Simulation summary

compound  system  theory  remark  result
bare TiN(100) slab  reaction [C2H6N]* + RuCpEt(CO)2 → [C2H6N]Ru(C5H5)Et(CO)* + CO (RuCpEt(CO)2 = dicarbonyl(cyclopentadienyl)(ethyl)ruthenium) at a full inhibitor layer of bis(dimethylamino)dimethylsilane (bound by SiMe2(NMe2)2 → SiC4H12N* + C2H6N*; 1.1 per nm²), less one molecule per cell,, 1.78 nm² supercell  r2SCAN+rVV10  not checked against measurements; an unconfirmed saddle  TS energy relative to separated reactants 1.33 eV; reaction barrier from the adsorbed state 2.42 eV
clean tungsten (110) surface  reaction Mo(cht)(CO)3 → C10H7MoO3* + H* (by C-H scission; Mo(cht)(CO)3 = tricarbonyl(cycloheptatriene)molybdenum) at a full inhibitor layer of butylphosphonic acid (bound by BuPO3H2 → PC4H10O3* + ½ H2; 5.4 per nm²), 1.48 nm² supercell  rev-vdW-DF2//r2SCAN+rVV10  not checked against measurements; a surface atom is drawn up, over an unknown barrier; from a constrained structure, not a true saddle; the inhibitors move aside, over an unknown barrier  TS energy relative to separated reactants 9.41 eV; reaction barrier from the adsorbed state 9.97 eV; ΔETS, inhibited minus uninhibited surface, each at its best site 14.66 eV